{"compound": "In4N3P", "space_group": "Cm", "system": "+0.8% biaxial strain in the (001) plane", "method": "N12", "E(ε) − E(0) [meV atom⁻¹]": 1.099, "mean in-plane stress (negative in compression) [GPa]": 1.387}
{"compound": "CuAg5", "space_group": "Cmmm", "system": "+3% (001) biaxial strain, out-of-plane dimension fixed", "method": "SevenNet-l3i5 (machine-learned potential)", "E(ε) − E(0) [meV atom⁻¹]": 18.17, "mean in-plane stress (negative in compression) [GPa]": 5.239}
{"compound": "D019 MoIr3", "system": "-1.5% (0001) biaxial strain, out-of-plane dimension fixed", "method": "r2SCAN", "remark": "doubtful", "E(ε) − E(0) [meV atom⁻¹]": 18.73}
{"compound": "Ag4Ge2S4TeSe", "space_group": "Cm", "system": "+2% (001) biaxial strain", "method": "PET-MAD-S 1.6 (machine-learned potential)", "E(ε) − E(0) [meV atom⁻¹]": 4.421, "mean in-plane stress (negative in compression) [GPa]": 1.488}
{"compound": "CaPtO3", "space_group": "Cmcm", "system": "shear strain of +2.25% between the [100] and [010] directions", "method": "PBEsol", "E(ε) − E(0) [meV atom⁻¹]": 1.544, "τ [GPa]": 1.935}
{"compound": "InGa2", "space_group": "I4/mmm", "system": "+3% biaxial strain in the (001) plane", "method": "PBEsol", "remark": "doubtful: the k-mesh, or the interpolation on it, may be too coarse", "E(ε) − E(0) [meV atom⁻¹]": 9.174, "mean in-plane stress (negative in compression) [GPa]": 2.046}
{"compound": "YFe2Ge2", "space_group": "I4/mmm", "system": "+2.25% (001) biaxial strain, out-of-plane dimension fixed", "method": "MACE-MPA-0 (machine-learned potential)", "E(ε) − E(0) [meV atom⁻¹]": 8.687, "mean in-plane stress (negative in compression) [GPa]": 3.711}
{"compound": "NbMo6", "space_group": "R-3m", "system": "+2.4% (0001) biaxial strain", "method": "MACE-MPA-0 (machine-learned potential)", "E(ε) − E(0) [meV atom⁻¹]": 19.76, "mean in-plane stress (negative in compression) [GPa]": 8.130}
{"compound": "NbAs2", "space_group": "C2/m", "system": "-1% (100) biaxial strain", "method": "PBEsol", "E(ε) − E(0) [meV atom⁻¹]": 3.210, "mean in-plane stress (negative in compression) [GPa]": -2.789}
{"compound": "MnFe3PtNi3", "space_group": "Imm2", "system": "+1% biaxial strain in the (001) plane, other dimensions held", "method": "PET-OMat-S (machine-learned potential)", "E(ε) − E(0) [meV atom⁻¹]": 1.875, "mean in-plane stress (negative in compression) [GPa]": 2.425}
{"compound": "CuC2N3", "space_group": "Cmcm", "system": "shear strain of +1.2% between the [001] and [100] directions", "method": "PET-MAD-S 1.6+D3(BJ) (machine-learned potential)", "E(ε) − E(0) [meV atom⁻¹]": 0.020, "τ [GPa]": 0.037}
{"compound": "Ba2GaNbO6", "space_group": "P4/mmm", "system": "-1.6% axial strain in the [100] direction", "method": "MACE-MPA-0 (machine-learned potential)", "E(ε) − E(0) [meV atom⁻¹]": 2.405, "axial stress under uniaxial loading (tensile positive) [GPa]": -3.538}
{"compound": "AlInB8P6Sb4", "space_group": "Pm", "system": "+2% axial strain in the [010] direction", "method": "PET-OMat-S (machine-learned potential)", "E(ε) − E(0) [meV atom⁻¹]": 3.308, "axial stress under uniaxial loading (tensile positive) [GPa]": 3.238}
{"compound": "AlSiO3", "space_group": "P-31m", "system": "+1.5% (0001) biaxial strain", "method": "PET-MAD-S 1.6 (machine-learned potential)", "E(ε) − E(0) [meV atom⁻¹]": 6.314, "mean in-plane stress (negative in compression) [GPa]": 6.163}
{"compound": "NiRh7Pd2", "space_group": "C2", "system": "+1.6% (001) biaxial strain, out-of-plane dimension fixed", "method": "PET-OMat-S (machine-learned potential)", "E(ε) − E(0) [meV atom⁻¹]": 10.97, "mean in-plane stress (negative in compression) [GPa]": 7.498}
{"compound": "AgIn5", "space_group": "Cmmm", "system": "+0.8% (100) biaxial strain", "method": "PET-OMat-S (machine-learned potential)", "remark": "doubtful: it relaxed to a cell whose proportions differ from the given one's by over 8%", "E(ε) − E(0) [meV atom⁻¹]": 0.387, "mean in-plane stress (negative in compression) [GPa]": 0.296}
{"compound": "ScAg5", "space_group": "C2/m", "system": "+1% (010) biaxial strain", "method": "PET-MAD-S 1.6 (machine-learned potential)", "E(ε) − E(0) [meV atom⁻¹]": 0.704, "mean in-plane stress (negative in compression) [GPa]": 0.556}
{"compound": "Ba2ZrS2Te2", "space_group": "I4/mmm", "system": "uniaxial strain ∥ [001]: +3%, transverse dimensions constant", "method": "PBEsol", "E(ε) − E(0) [meV atom⁻¹]": 5.933, "axial stress under uniaxial loading (tensile positive) [GPa]": 2.007}
{"compound": "Lu4CO3", "space_group": "Cmmm", "system": "-1.5% biaxial strain in the (001) plane", "method": "r2SCAN", "remark": "doubtful", "E(ε) − E(0) [meV atom⁻¹]": 7.556}
{"compound": "BaPd2S4", "space_group": "P21/m", "system": "-0.8% (001) biaxial strain", "method": "r2SCAN", "E(ε) − E(0) [meV atom⁻¹]": 0.790, "mean in-plane stress (negative in compression) [GPa]": -0.644}
{"compound": "GaAl3P2Sb2", "space_group": "Cm", "system": "+2% (001) biaxial strain", "method": "r2SCAN", "E(ε) − E(0) [meV atom⁻¹]": 7.779, "mean in-plane stress (negative in compression) [GPa]": 2.478}
{"compound": "B20 MnGe", "system": "-1% (111) biaxial strain", "method": "SevenNet-0 (machine-learned potential)", "E(ε) − E(0) [meV atom⁻¹]": 1.468, "mean in-plane stress (negative in compression) [GPa]": -1.762}
{"compound": "Y4SnTe4", "space_group": "C2/m", "system": "+0.75% (100) biaxial strain", "method": "MACE-MPA-0 (machine-learned potential)", "E(ε) − E(0) [meV atom⁻¹]": 0.785, "mean in-plane stress (negative in compression) [GPa]": 0.500}
{"compound": "Ga7N2P2As3", "space_group": "R3m", "system": "shear strain of +3.6% between the [0001] and [1-100] directions", "method": "r2SCAN", "E(ε) − E(0) [meV atom⁻¹]": 3.648, "τ [GPa]": 1.762}